| Crystal | Symmetry | Case | Functional | Remark | Result |
|---|---|---|---|---|---|
| MgZn2S2Te | Imm2, orthorhombic | - | PET-OMat-S (machine-learned potential) | - | Hill shear modulus 22.14 GPa; Young's modulus (Voigt–Reuss–Hill average) 58.35 GPa; Poisson's ratio (Hill) 0.318; longitudinal acoustic velocity (polycrystalline average) 4.573 km s⁻¹; transverse sound velocity vt of the polycrystalline aggregate 2.365 km s⁻¹; θD^el 272.4 K |
| VW5Mo6 | Immm, orthorhombic | - | BLYP | - | computed band gap 0.00 eV |
| FeAg5PdCu2 | Fmm2, orthorhombic | - | PBEsol | - | density 10.35 g/cm³; average nearest-neighbor distance 2.632 Å; unit cell dimension a 3.922 Å; unit cell dimension b 11.92 Å; lattice parameter c 11.37 Å; mean bond length at the Pd site for 12-fold coordination 2.766 Å |
| Hf3TiS4Se4 | Cm, monoclinic | ultrathin sheet, thickness 1 layer | rev-vdW-DF2 | - | ionisation energy 5.82 eV |
| SrRuSn3 | I4mm | Pb substituting for Sn (6-fold site), 1 in 15 | MS-PBEl | doubtful: the cells may differ in a second way, such as a distortion that only some of them made, so their differences needn't come from the stated change | mean density of states in a window of roughly ±0.4 eV centred on EF 0.597 states/eV per atom |
| Sc2AsSe | P63/mmc | - | PET-OMAD-S (machine-learned potential) | - | bulk modulus 84 GPa |
| Mn2Al5Ga | Cmmm, orthorhombic | - | PBEsol | - | bulk modulus 125 GPa |
| HfZr3Ti4N4 | Pm, monoclinic | O_{N} defect (next to 5 Ti and 1 Zr), 1-in-8 replacement | r2SCAN | - | unit cell dimension a 5.184 Å; unit cell dimension b 3.158 Å; lattice parameter c 10.35 Å; average distance from the impurity site to the 6 nearest atoms 2.155 Å; lattice volume change on a per-atom basis 0.018 % |
| Ir2Rh | Immm, orthorhombic | - | HISS | - | mean density of states in a window of roughly ±0.4 eV centred on EF 0.646 states/eV per atom |
| Ti5O2 (001) surface | C2/c, monoclinic | 5.4 Å slab | r2SCAN+rVV10 | - | computed band gap 0.00 eV |
| Ca3PtZn3 | P-1, triclinic | Cu_{Zn} defect (9-fold site), 1-in-12 replacement | r2SCAN | - | mean density of states in a window of roughly ±0.4 eV centred on EF 0.548 states/eV per atom |
| Fe5Co2Rh | I4/mmm | - | PBEsol+DMFT | - | highest long-lived on-site d-electron moment in the paramagnetic (PM) phase 2.344 Bohr magnetons; maximum short-time (τ = 0) d-shell moment 2.639 Bohr magnetons |
| Ca2HFBrCl | I212121, orthorhombic | - | HSE06+D3(BJ) | - | CBM effective mass 0.54 m₀ |
| CaZrP2 (11-20) surface | R3m, rhombohedral | 7.6 Å slab | PBEsol | - | electron affinity (EA) 3.71 eV |
| Hf2Ti3Si4 | P21/c, monoclinic | - | r2SCAN | - | mean density of states in a window of roughly ±0.4 eV centred on EF 0.555 states/eV per atom |
| La2AuP2O (110) surface | C2/m, monoclinic | 4.0 Å slab | HSEsol+SOC | - | ionisation energy 4.52 eV |
| Co2AlSi2 | P-3m1, trigonal | Li_{Co} defect, 1-in-12 replacement | HSE06 | - | ΔE_sub 0.89 eV |
| Ca2Zn4AlGe3 | P-4m2 | Cd substituting for Zn (site 3 of 3), 1 in 16 | PBEsol | - | ΔE_sub 0.50 eV |
| B2 PdAl | - | W_{Pd} defect, 1-in-16 replacement | r2SCAN | - | unit cell dimension a 3.056 Å; average distance from the impurity site to the 8 nearest atoms 2.643 Å; lattice volume change on a per-atom basis 0.423 % |
| Ta3Nb2VN3 | Cm, monoclinic | - | rev-vdW-DF2 | - | cell volume per atom 12.9 Å³ per atom |
| CaPb4S5 | I4/m | Al substituting for Pb, 1 in 12 | vdW-DF2 | - | computed widest band gap in the vicinity of the Fermi level 1.437 eV; computed energy gap between occupied and unoccupied states 0.000 eV |
| Zn8S5SeTe2 | P3m1, trigonal | Vac_{Zn}^× defect (site 3 of 8), 48-atom cell, chemical potentials of the pure elements | LDA | doubtful: it includes the strain energy of another functional's geometry | formation energy 2.98 eV |
| MgHg4O5 | I4/m, tetragonal | - | MACE-MPA-0 (machine-learned potential) | - | bulk modulus 64 GPa |
| Pt2Cu | - | (001) film, about 11 Å thick, with Ni for the outermost Pt | r2SCAN+SOC | - | mean density of states in a window of roughly ±0.2 eV centred on EF 1.056 states/eV per atom; largest local spin magnetic moment μ_spin 0.944 Bohr magnetons; maximum absolute site-resolved orbital moment m_orb 0.082 Bohr magnetons |
| PtCu4 | I4/mmm, tetragonal | - | r2SCAN | - | cell volume per atom 12.3 Å³ per atom |
| Sc2Ni | Fd-3m, cubic | - | PBEsol | - | ΔEf -0.36 eV/atom |
| Y2Pt2Sn3 | P-1, triclinic | - | PBEsol | - | mean density of states in a window of roughly ±0.4 eV centred on EF 0.523 states/eV per atom |
| Zr4GeC2As | - | slab model of the (11-20) surface, t ≈ 8 Å, outermost Zr atoms replaced with Sc | PBEsol | - | average nearest-neighbor distance 2.309 Å; vertical distance between the top and bottom atoms 7.261 Å; shortest interatomic distance between a substituted site and the remainder of the film 2.148 Å |
| MgHg3Se2Te2 | Cmm2, orthorhombic | Hg_{i}^× defect, 32-atom cell, chemical potentials of the pure elements | HSE06 | doubtful: it includes the strain energy of another functional's geometry | formation energy 1.79 eV |
| Ba3Sr3Ca (0001) surface | P63/m, hexagonal | 6.9 Å slab | r2SCAN | - | surface energy 0.35 J m⁻² |
| LaPdHg (10-10) surface | P-62m, hexagonal | 13.4 Å slab | HSE06 | - | mean density of states in a window of roughly ±0.2 eV centred on EF 0.633 states/eV per atom |
| TiCrCl6 | - | sheet | AM05 | - | magnetic moment 0.50 μB/atom |